Calculated properties

## (101) surface of α-cristobalite SiO2 with 4.9 Q³ silanols/nm², band of the O-H stretch of hydrogen-bonded OH bonded to Si (the lower in wavenumber of 2 such; one mode per cell) at the reacting site after the step O-Ru(C5H5)(CO)2* + H2O → O-Ru(OH)(CO)2* + CpH (earlier: RuCpEt(CO)2 binds at O-H and loses Et as C2H6), computational cell 1.6 nm² in area
DFT-PBEsol results
remark: the product may have lower forms
d_avg of the bonds involved in the stretching mode: 1.038 angstrom

## aminated monoclinic HfO2(001) bearing 3.8 μ-NH2 and 3.8 μ-OH per nm², band of the N-H stretch of NH bonded to three Hf (one mode per cell) at the reacting site after the step N-H* + HfCl4 → N-HfCl3* + HCl, computational cell 1.1 nm² in area
rev-vdW-DF2 results
remark: the product may have lower forms
d_avg of the bonds involved in the stretching mode: 1.026 angstrom

## a-InGaZnO4 terminated by OH at an areal density of 6.9 nm⁻², band of the O-H stretch of hydrogen-bonded OH bonded to In and Zn (mixed with the O-H stretch of hydrogen-bonded OH bonded to two Zn; one mode per cell) at the reacting site before the step O-H* + O-SiH2(NEt2)* → (O)2SiH2* + HNEt2 (earlier: SiH2(NEt2)2 binds at O-H and loses NEt2 as HNEt2), computational cell 1.2 nm² in area
rev-vdW-DF2 results
remark: one small patch, and a learned potential made the glass
d_avg of the bonds involved in the stretching mode: 0.984 angstrom

## otherwise clean Si(001)-2×1, with its top layer of Ge, band of the antisymmetric Si-H stretch of SiH2 bonded to two Ge (one mode per cell) at the reacting site before the step SiH2* → SiH* + H* (bridging neighbouring atoms of two dimers in one row (Ge and Ge)), 2.4 nm² cell
rev-vdW-DF2 results
d_avg of the bonds involved in the stretching mode: 1.504 angstrom

## clean (0001) surface of ruthenium, band of the W-C stretch of C bonded to O and W (mixed with the skeletal bend at C bonded to O and Ru; 2 modes per cell) at the reacting site after the step W(CO)5* → W(CO)4* + CO* (earlier: W(CO)6 dissociates at its bond to CO), computational cell 1.0 nm² in area
DFT-PBEsol results
remark: the product may have lower forms
d_avg of the bonds involved in the stretching mode: 2.017 angstrom